compound & case & theory & remark & ionic polarization from formal charges [μC/cm²] \\
\hline
perovskite SrTiO3 with 1 La for Sr and 1 Al for Ti in 4 formula units & lowest arrangement found, (110) film clamped to the lattice of SrRuO3, space group P1, pseudocubic axes a ≤ b & DFT (PBEsol) & not checked against measurements; functionals disagree on how polar it is; for one orientation of the dopants; the cell is polar, so this may be a frozen ferroelectric's response; omits the quantum motion that keeps real SrTiO3 non-polar; includes local shifts around the defects & 5.3 \\
rutile TiO2 supercell (8 formula units) containing 1 oxygen vacancy and 2 Al substituting for Ti & lowest-energy config. found, fully strained (101) epi film on MoO2, SG P1, ideal rutile a, b, c axes & r2SCAN+rVV10 & not checked against measurements; the cell is polar, so this may be a frozen ferroelectric's response; undoped rutile TiO2 comes out much too soft; includes local shifts around the defects & 20.8 \\
(Sb, N) co-doped rutile TiO2 with 2 Sb replacing Ti and 2 N replacing O in 8 formula units & stress-free Imm2 phase, lowest-energy configuration sampled, parent rutile axes ordered a ≤ b & DFT-LDA & not checked against measurements; functionals disagree on whether it's polar; the cell is polar, so this may be a frozen ferroelectric's response; undoped rutile TiO2 comes out much too soft; includes local shifts around the defects & 6.9 \\
rutile TiO2 with 4 Ta for Ti and 1 Ti vacancy in 12 formula units & lowest arrangement found, stress-free, space group P1, the ideal rutile cell's axes a ≤ b & DFT (PBEsol) & not checked against measurements; the rutile cell can't hold a distortion that may lower it; functionals disagree on whether it's polar; the cell is polar, so this may be a frozen ferroelectric's response; undoped rutile TiO2 comes out much too soft; includes local shifts around the defects & 4.3 \\
perovskite SrTiO3:Ca (4 Ca_Sr per 8 f.u.) & epitaxial (001) film, in-plane biaxial strain of -1%, single quasirandom supercell in space group Pm, a ≤ b in pseudocubic notation & r2SCAN+rVV10 & not checked against measurements; the perovskite cell's tilts and polarity may come from its cation order; for one orientation of the dopants; the cell is polar, so this may be a frozen ferroelectric's response; omits the quantum motion that keeps real SrTiO3 non-polar; includes local shifts around the defects & 16.3 \\
perovskite SrTiO3:Ba (2 Ba_Sr per 8 f.u.) & single SQS realization, lattice and atoms fully relaxed at zero pressure, Cm, axes a_pc ≤ b_pc ≤ c_pc & DFT-LDA & not checked against measurements; the cell is polar, so this may be a frozen ferroelectric's response; its symmetry isn't settled; omits the quantum motion that keeps real SrTiO3 non-polar; includes local shifts around the defects & 9.3 \\
perovskite SrTiO3 with 1 Mg for Ti and 2 Nb for Ti in 4 formula units & lowest arrangement found, stress-free, space group P1, pseudocubic axes a ≤ b ≤ c & DFT-LDA & not checked against measurements; functionals disagree on how polar it is; the cell is polar, so this may be a frozen ferroelectric's response; omits the quantum motion that keeps real SrTiO3 non-polar; includes local shifts around the defects & 4.0 \\
Ce-substituted anatase TiO2 (1 Ce on Ti sites per 8 formula units) & stress-free, space group Cmm2, the ideal anatase cell's axes a ≤ b & r2SCAN+rVV10 & not checked against measurements; functionals give different space groups; the cell is polar, so this may be a frozen ferroelectric's response; includes local shifts around the defects & 8.0 \\
(Nd, F) co-doped rutile TiO2 with 1 Nd replacing Ti and 1 F replacing O in 8 formula units & most stable ordering identified (P1), optimized at zero stress, undistorted rutile axes labeled so that a ≤ b & DFT-LDA & not checked against measurements; the rutile cell is partly reconstructed; the cell is polar, so this may be a frozen ferroelectric's response; undoped rutile TiO2 comes out much too soft; includes local shifts around the defects & 6.0 \\
rutile modification of TiO2 & (100) film strained 50% of the way to the lattice of WO2, space group Pnnm, the ideal rutile cell's axes & r2SCAN+rVV10 & not checked against measurements; its symmetry isn't settled; undoped rutile TiO2 comes out much too soft & 0.0 \\
perovskite SrTiO3:Ba (3 Ba_Sr per 4 f.u.) & lowest arrangement found, (001) film at +2% biaxial strain, space group Pmm2, pseudocubic axes a ≤ b & DFT-LDA & not checked against measurements; for one orientation of the dopants; the cell is polar, so this may be a frozen ferroelectric's response; omits the quantum motion that keeps real SrTiO3 non-polar; includes local shifts around the defects & 25.4 \\
perovskite SrTiO3:Ba (1 Ba_Sr per 4 f.u.) & film orientation: (110), biaxial strain: +2%, SG: Pm, axes: pseudocubic, a ≤ b & DFT-LDA & not checked against measurements; for one orientation of the dopants; the cell is polar, so this may be a frozen ferroelectric's response; omits the quantum motion that keeps real SrTiO3 non-polar; includes local shifts around the defects & 20.9 \\
anatase TiO2 co-doped with 1 In and 1 Ta on Ti sites per 8 formula units & lowest-energy configuration found, zero stress, space group P2, axes of the ideal anatase cell with a ≤ b & DFT (PBEsol) & not checked against measurements; functionals disagree on whether it's polar; the cell is polar, so this may be a frozen ferroelectric's response; its symmetry isn't settled; includes local shifts around the defects & 1.2 \\
SrTiO3-based perovskite alloy with 1 In on the Ti sublattice and 1 F on the O sublattice per 4 formula units & lowest-energy configuration found, zero stress, space group P1, pseudocubic axes with a ≤ b ≤ c & DFT (PBEsol) & not checked against measurements; the cell is polar, so this may be a frozen ferroelectric's response; omits the quantum motion that keeps real SrTiO3 non-polar; includes local shifts around the defects & 9.7 \\
rutile-based superlattice of TiO2 and ZrO2 layered parallel to the (100) plane & stress-free P2 phase, 5/1 cation-plane repeat, a, b, c directions of ideal rutile & DFT-LDA & not checked against measurements; the rutile cell can't hold a distortion that may lower it; functionals disagree on how polar it is; the cell is polar, so this may be a frozen ferroelectric's response; its symmetry isn't settled; undoped rutile TiO2 comes out much too soft & 3.0 \\
rutile TiO2 supercell (8 formula units) containing 1 oxygen vacancy and 1 Mg substituting for Ti & pseudomorphic (110) film on SnO2, lowest-energy arrangement identified, space group P1, parent rutile axes, a ≤ b & DFT (PBEsol) & not checked against measurements; for one orientation of the dopants; the cell is polar, so this may be a frozen ferroelectric's response; undoped rutile TiO2 comes out much too soft; includes local shifts around the defects & 15.8 \\
rutile modification of TiO2 & (110) film at +3% biaxial strain, space group Ima2, the ideal rutile cell's axes a ≤ b & DFT (PBEsol) & not checked against measurements; the cell is polar, so this may be a frozen ferroelectric's response; undoped rutile TiO2 comes out much too soft & 12.6 \\
CaTiO3-based perovskite alloy with 3 Y on the Ca sublattice and 3 Al on the Ti sublattice per 8 formula units & single stress-free SQS cell, P1, axes a_pc ≤ b_pc ≤ c_pc & r2SCAN+rVV10 & not checked against measurements; the perovskite cell's tilts and polarity may come from its cation order; the cell is polar, so this may be a frozen ferroelectric's response; includes local shifts around the defects & 3.2 \\
rutile modification of TiO2 & (111) film clamped to the lattice of SnO2, space group Cc, the ideal rutile cell's axes a ≤ b & DFT (PBEsol) & not checked against measurements; the cell is polar, so this may be a frozen ferroelectric's response; undoped rutile TiO2 comes out much too soft & 31.0 \\
anatase TiO2 with 1 Al for Ti and 1 Cl for O in 16 formula units & lowest arrangement found, stress-free, space group P1, the ideal anatase cell's axes a ≤ b & DFT-LDA & not checked against measurements; the cell is polar, so this may be a frozen ferroelectric's response; includes local shifts around the defects & 4.3 \\
anatase-phase TiO2 with 1 In substituted for Ti and 1 Li inserted interstitially in a cell of 8 formula units & most stable of the configurations considered, cell and ions relaxed without stress, Cm (No. 8), a ≤ b along the ideal anatase axes & r2SCAN+rVV10 & not checked against measurements; the cell is polar, so this may be a frozen ferroelectric's response; includes local shifts around the defects & 4.7 \\
rutile TiO2 supercell (16 formula units) containing 1 oxygen vacancy and 2 Al substituting for Ti & (110) film with 50% of its lattice mismatch to IrO2 taken up as strain, most stable arrangement identified, monoclinic Cm, axes as in ideal rutile, taking a ≤ b & DFT-LDA & not checked against measurements; the rutile cell can't hold a distortion that may lower it; for one orientation of the dopants; the cell is polar, so this may be a frozen ferroelectric's response; undoped rutile TiO2 comes out much too soft; includes local shifts around the defects & 16.4 \\
perovskite BaTiO3 supercell of 8 formula units with 2 Ti replaced by Nb and 1 Ba removed & stress-free monoclinic Cm phase, most stable ordering found, pseudocubic frame with a ≤ b ≤ c & r2SCAN+rVV10 & not checked against measurements; the cell is polar, so this may be a frozen ferroelectric's response; includes local shifts around the defects & 14.9 \\
perovskite-phase NaTaO3 & (001) film at +3% biaxial strain, space group Cc, pseudocubic axes a ≤ b & DFT-LDA & not checked against measurements; the cell is polar, so this may be a frozen ferroelectric's response; the soft mode is very sensitive to the pseudopotentials & 22.5 \\